## HCO adsorbed on Mo(111)
rev-vdW-DF2 results
remark: this method missed its lab check
energy of formation from CH<sub>4</sub>(g), H<sub>2</sub>O(g) and H<sub>2</sub>(g): 0.75 eV

## Cl on O's site in amorphous In-Zn oxide (In:Zn = 5:1), mean over sites, Fermi level at the conduction band minimum, against ½Cl2 and ½O2
HISS results
remark: a learned potential made the glass; not checked against measurements; the sites that gave a value needn't be typical; some sites trap no further electrons; some of its traps are shallow in r2SCAN, and may ionise in a larger cell
energy required to form the defect in charge state -1: 3.62 eV

## adsorbed H atom on the mixed Ni–Si termination of NiSi(111) in the presence of preadsorbed Cl (3.5 atoms nm⁻²), lateral cell area: 1.16 nm²
RPBE//rev-vdW-DF2 results
remark: the same calculation in rev-vdW-DF2 missed its lab check on clean surfaces; the layer rearranges into a higher form than its reference, and a lower one may exist
energy of formation from H<sub>2</sub>(g): 0.04 eV
adsorption energy difference from the bare surface (positive if weaker): 0.57 eV

## CH3CHCH3 adsorbed on Mo/Si-terminated tetragonal MoSi2(110)
r²SCAN+rVV10//rev-vdW-DF2 results
remark: the same calculation in rev-vdW-DF2 missed its lab check
energy of formation from CH<sub>4</sub>(g) and H<sub>2</sub>(g): 1.72 eV